r2SCAN+rVV10 gives a full inhibitor layer of methoxytrimethylsilane (bound by SiMe3(OMe) → SiC4H11O* + ½ H2) on clean Ru(0001) (2.5 molecules per nm² in a 1.57 nm² surface cell) (remark: a molecule has in effect broken) an electronic work function (eWF) of 3.16 eV.
rev-vdW-DF2 gives adsorbed C2H5 on the (110) surface of molybdenum (slab area 1.12 × 10⁻¹⁴ cm² per cell) a work function at an adsorbate density of 0.9 nm⁻² of 4.29 eV, an average Bader charge per adsorbate at a coverage of 0.9 nm⁻² of -0.49 e, a work function at an adsorbate density of 1.8 nm⁻² of 3.85 eV, an average Bader charge per adsorbate at a coverage of 1.8 nm⁻² of -0.51 e, a work function at an adsorbate density of 2.7 nm⁻² of 3.49 eV and an average Bader charge per adsorbate at a coverage of 2.7 nm⁻² of -0.53 e.